We ran r²SCAN on WLaN₃ (space group P4mm, tetragonal) and found that its density of states at the Fermi level with spin-orbit coupling is 0.06 per eV per atom and its cohesive energy per atom with spin-orbit coupling (SOC) is 6.35 eV/atom. We ran r²SCAN on Au₃Ge (space group Pmm2, orthorhombic) and found that its lightness (L*) is 86, its a* coordinate in CIELAB color space is 0.00, its colour coordinate b* is 8 and its CIELAB chroma C* is 8. When IrCs₄O₅ (space group I4, tetragonal) is calculated with r2SCAN shifted to the HSE06 gap, the n_⊥c (λ = 589 nm) is 2.18 and the refractive index at 589 nm for light polarized along c is 1.91. When ordered Na₂ZnSn₀.₅Ge₀.₅ (space group Amm2, orthorhombic) is calculated with HSE, the calculated band gap is 0.00 eV. When AgLiCs₂Cl₄ (space group P4mm, tetragonal) is calculated with r2SCAN+rVV10, the Li–Cl nearest-neighbor distance is 2.32 Å, the Ag–Cl nearest-neighbor distance is 2.50 Å and the Cs–Cl nearest-neighbor distance is 3.37 Å. We ran r²SCAN on Al₆GaPdBa₂ (space group R-3m, rhombohedral) and found that its mean imaginary part of the interband dielectric function from 800 to 2500 nm is 28. When CuP₄Se₃Cl (space group P2₁/c, monoclinic) is calculated with r2SCAN+rVV10, the bulk modulus B is 16 GPa. When Sc3AgGa2 (space group P-3m1) is calculated with r²SCAN, the Drude plasma energy ħΩ_p is 2.58 eV, the RMS Fermi velocity is 2.86 ×10⁵ m/s, the product of resistivity and mean free path is 23.2 ×10⁻¹⁶ Ω m², the ħω_p,min is 2.38 eV, the largest intraband plasma frequency is 2.67 eV and the resistivity × MFP along the best axis is 21.9 ×10⁻¹⁶ Ω m². We ran r2SCAN+rVV10 on the 155Gd Mössbauer spectrum of BiGdBr₆ (space group C2, monoclinic) and found that its Gd Mössbauer isomer shift with respect to a source in SmPd₃ is 0.52 mm/s, its eQV_zz(Gd) is 0.76 mm/s, its electric field gradient (EFG) V_zz at gadolinium nuclei is 1.73 ×10²¹ V/m² and its (V_xx − V_yy)/V_zz at the Gd site is 0.06. When PtTa₁₄ (space group P4₂/mnm, tetragonal) is calculated with r²SCAN, the Ta 5d contribution to N(E_F) in states per eV per Ta atom is 0.63 and the Pt 5d contribution to N(E_F) in states per eV per Pt atom is 0.23. When NbTa₄Ge₃ (space group I4/mcm, tetragonal) is calculated with r²SCAN, the reflectance at 450 nm is 52 %, the reflectance at 550 nm is 52 %, the reflectance at 633 nm is 55 % and the reflectance at 650 nm is 55 %. We ran r²SCAN on TiRh4Zn2In (space group P4/mmm) (remark: metallic, and in good metals electrons carry most of the heat) and found that its ratio of bulk modulus to shear modulus is 2.30, its longitudinal sound velocity is 5.51 km s⁻¹, its sound velocity v_T (shear mode) is 2.89 km s⁻¹, its mean sound velocity v_m is 3.23 km s⁻¹, its Debye temperature (Θ_D) is 396 K and its κ_ph,min is 1.1 W/mK. When PtNi₉Ge₂ (space group P4/mmm, tetragonal) is calculated with r²SCAN, the average Bader volume of Ni is 10.5 Å^3, the average Bader volume of Pt is 16.4 Å^3 and the average Bader volume of Ge is 12.6 Å^3. When NbTlLi₂S₄ (space group I-42m, tetragonal) is calculated with HSE, the calculated band gap is 2.44 eV. We ran r²SCAN on TiRh₂Ag₂S₆ (space group C2/m, monoclinic) and found that its density of states effective mass for electrons is 2.1 mₑ, its effective density of states for electrons at T = 300 K is 7.5e+19 per cm³, its energy difference between the first and second conduction bands is 0.27 eV, its hole effective mass is 0.95 mₑ, its density of states effective mass of holes is 1.8 mₑ and its VB effective density of states at 300 K is 5.9e+19 per cm³. When CoCaAs₂ (space group P4/nmm, tetragonal) is calculated with r²SCAN, the average Bader volume of Ca is 13.4 Å^3, the average Bader volume of Co is 12.8 Å^3 and the average Bader volume of As is 24.9 Å^3.